Calculated properties

the aqueous [Rh(NH3)6]³⁺ ion (geometry: octahedral, multiplicity: 1) was studied in ωB97M-V/SMD//B3LYP-D4 with no outer waters, where its Rh–N(ammine) Wiberg bond order equals 0.41.